First-principles data

Q: What does PBEsol give for the (110) face of AgCu₂ (#139) (d_slab = 7.7 Å)?
A: The surface energy is 1.4 J/m².